Computed values

[DFT (LDA)] SrPtGe (P213): DOS within ~0.4 eV of EF = 0.259 states/eV per atom
[DFT-HSE06] Hf3Te (I-4, no. 82): DOS within ~0.4 eV of EF = 0.481 states/eV per atom
[vdW-DF3-opt2] ordered Ba0.5Sr0.5Ga (C2, no. 5): DOS within ~0.4 eV of EF = 0.771 states/eV per atom
[OFR2] ordered Hf0.6Ti0.4Se1.8Te0.2 (P3m1, no. 156) (remark: doubtful: the average over energy may be far from the value at the Fermi level itself, and can even change the other way): DOS within ~0.4 eV of EF = 0.234 states/eV per atom
[SOGGA] anticotunnite Mg2Si, at a pressure of 8 GPa: DOS within ~0.4 eV of EF = 0.222 states/eV per atom
[vdW-DF2] FeCo15Ni4 (P4/mmm, no. 123), at a pressure of 7.5 GPa: DOS within ~0.4 eV of EF = 1.039 states/eV per atom, spin polarization near the Fermi level = -65.46 %, largest local magnetic moment (spin contribution) = 2.505 μ_B
[DFT-r2SCAN] Nb3WFe2 (P4/mmm, no. 123), (110)-layered antiferromagnetic order: DOS within ~0.4 eV of EF = 0.934 states/eV per atom, largest local magnetic moment (spin contribution) = 1.875 μ_B, energy relative to the ferromagnetically initialized state = 139.9 meV per Fe atom
[DFT-r2SCAN] AgAuCu4 (C2/m, no. 12), under uniaxial strain of -1.5% in the [010] direction: DOS within ~0.4 eV of EF = 0.267 states/eV per atom, strain energy per atom = 0.464 meV per atom, σ_uniaxial (tensile > 0) = -0.624 GPa
[HSEsol] CrMoP2 (P-6m2, no. 187), P-6m2 site ordering, fraction of unlike pairs = 19%: DOS within ~0.4 eV of EF = 0.325 states/eV per atom
[DFT-PBEsol] HfPt6Ag (Cmmm, no. 65), P4/mmm atomic arrangement: DOS within ~0.4 eV of EF = 0.777 states/eV per atom
[DFT-r2SCAN] Ta2NbMo3 (I4/mmm, no. 139), (001) biaxial strain, ε∥ = -2.25%, ε⊥ = 0: DOS within ~0.4 eV of EF = 0.657 states/eV per atom, strain energy per atom = 31.98 meV per atom, mean in-plane stress σ∥ (positive = tensile) = -14.06 GPa
[rVV10] Ge3Bi2Te6 (R3m), +1.5% uniaxial strain along [11-20]: DOS within ~0.4 eV of EF = 0.234 states/eV per atom, strain energy per atom = 0.927 meV per atom, σ_uniaxial (tensile > 0) = 0.629 GPa
[DFT-PBEsol] Ti6Fe5Al (Immm, no. 71): DOS within ~0.4 eV of EF = 0.855 states/eV per atom
[r2SCAN-L] NbMo3Se7Te (P3m1, no. 156): DOS within ~0.4 eV of EF = 0.271 states/eV per atom
[DFT-PBEsol] Ba4TiRuO8 (Cmmm, no. 65), constrained to the Sr4TiRuO8 lattice: DOS within ~0.4 eV of EF = 0.268 states/eV per atom, spin polarization near the Fermi level = -82.86 %, largest local magnetic moment (spin contribution) = 1.279 μ_B
[rMS-RPBEl] TaPt3Se8 (C2/m, no. 12), uniaxially strained by +1.6% along [001], zero transverse strain: DOS within ~0.4 eV of EF = 0.275 states/eV per atom
[r2SCAN+rVV10] TiNb2MoS8 (Imm2, no. 44), at a pressure of 1.5 GPa: DOS within ~0.4 eV of EF = 0.607 states/eV per atom
[DFT-PBEsol] Ba2CuNi3P8 (P-4m2, no. 115), uniaxially strained by -3.6% along [110], zero transverse strain: DOS within ~0.4 eV of EF = 0.313 states/eV per atom, strain energy per atom = 12.37 meV per atom, σ_uniaxial (tensile > 0) = -6.409 GPa
[DFT-HSE06] MnWB (P4/mbm, no. 127), constrained to the MoWB lattice: DOS within ~0.4 eV of EF = 0.266 states/eV per atom, spin polarization near the Fermi level = -9.34 %, largest local magnetic moment (spin contribution) = 3.990 μ_B
[DFT-HSE06] MgCd2Sc6Ga3 (C2/m): DOS within ~0.4 eV of EF = 0.507 states/eV per atom
[DFT-PBEsol] MnCo2Pt9 (P4/mmm, no. 123): DOS within ~0.4 eV of EF = 1.173 states/eV per atom, spin polarization near the Fermi level = -29.97 %, shear modulus (VRH average) = 105.8 GPa, VRH-averaged elastic modulus E = 279.4 GPa, elastic stiffness constant C11 = 360.3 GPa, elastic stiffness constant C12 = 207.3 GPa
[DFT-r2SCAN] Ba3SrRh2O9 (P-3m1, no. 164), at a pressure of 1.5 GPa: DOS within ~0.4 eV of EF = 0.333 states/eV per atom, spin polarization near the Fermi level = -92.62 %, largest local magnetic moment (spin contribution) = 1.105 μ_B
[DFT (LDA)] CoIrSb2O8 (P-1), -0.75% biaxial strain in the (010) plane: DOS within ~0.4 eV of EF = 0.487 states/eV per atom
[optB88-vdW] GaAs5 (Cc, no. 9), at a pressure of 8 GPa: DOS within ~0.4 eV of EF = 0.322 states/eV per atom